First-principles data

Q: What does HSE give for CsCdAs (space group P-6m2)?
A: The theoretical band gap Eg is 0.50 eV.

Task: estimate the GGA-PBE result for Be3Ti5Ta2N9 (space group R3m).
Answer: net spin moment 0.00 μB per atom